Simulation summary

Task: estimate the BEEF-vdW result for Cd at the In position (Cd<sub>In</sub>) (site 1 of 3) in monoclinic ordered In<sub>0.6</sub>Ga<sub>0.4</sub>P (space group Cm) (1/9 substitution).
Answer: substitution energy E<sub>sub</sub> 0.98 eV

Task: estimate the HSE06 result for CuMnGaS3 (space group P1).
Answer: maximum site-projected spin moment 4.414 μB